Sr4Ti4O11 (space group Pmm2, #25), neutral oxygen vacancy (V_O) (site 5 of 5), supercell of 38 atoms | optB88-vdW | density of states within about 0.4 eV of the Fermi energy 0.348 states/eV per atom | spin polarization around the Fermi energy 8.56 % | max. atomic spin moment ms 0.344 μ_B
Ta3TiC3Si (space group Cm) | DFT (PBEsol) | lowest optical phonon frequency at Γ (imaginary shown as negative) 101.5 cm^-1
Pt6Zn8Al (space group R-3, #148), (10-11) slab, t_film = 11.7 Å | DFT (PBEsol) | density of states within about 0.2 eV of the Fermi energy 0.366 states/eV per atom
MnPd8 (space group I4/mmm, #139) | HSE06 hybrid DFT (remark: doubtful: it includes the strain energy of another functional's geometry) | formation enthalpy -0.28 eV per atom
VRuPtNi (space group Pmmm), Nb substituting for V, 1 in 8 | PET-OMat-S (machine-learned potential) | substitutional energy -0.23 eV
Ca4FeMnNiC5 (space group Cm, #8) | PET-OMat-S (machine-learned potential) | incompressibility 73 GPa
CoPt4Cu5 (space group P-1, #2) | vdW-DF-C09 | net magnetization 0.26 μB/atom
BaInP (space group Pnma), Se substituting for P, 1 in 8 | r2SCAN meta-GGA | a-axis lattice constant 7.826 angstrom | unit-cell edge length b 4.995 angstrom | c-axis lattice parameter 9.487 angstrom | average bond length at the dopant site (2 nearest neighbors) 2.935 angstrom | relative change in volume per atom 1.461 %
Nb2AlC MAX phase, iron incorporated on the aluminum sublattice (Fe_Al), 25% Fe substitution | mBEEF | density of states within about 0.4 eV of the Fermi energy 0.406 states/eV per atom | spin polarization around the Fermi energy -4.74 % | total magnetization of the cell 1.779 μ_B | max. atomic spin moment ms 2.476 μ_B
ordered Mg0.25Cd0.5Zn0.25S (space group R3m, #160), (11-20) slab, t_film = 6.0 Å | WC | ionization potential 6.00 eV
Cu2AlTeSe2 (space group Cmc21, #36), (100) slab, t_film = 17.7 Å | HSE06 hybrid DFT (remark: doubtful: it includes the strain energy of another functional's geometry) | γ_surf 0.25 J m-2
ordered Sc2Sn0.25Si0.25Ge0.5S (space group C2/m, #12) | r2SCAN meta-GGA | density of states within about 0.4 eV of the Fermi energy 0.305 states/eV per atom
MgRhPdZn (space group F-43m, #216), (110) slab, t_film = 6.4 Å | vdW-DF-C09 | density of states within about 0.2 eV of the Fermi energy 0.394 states/eV per atom
Li2TlICl2 (space group I-42m, #121) | r2SCAN meta-GGA | me* 0.54 m_e
LaNiCuAl2 (space group P4/nmm), (100) surface, 4.2 Å film | HSE06 hybrid DFT | computed E_gap 0.00 eV
Au4Cu2LiZn2 (space group C2/m, #12) | r²SCAN+SOC | computed E_gap 0.00 eV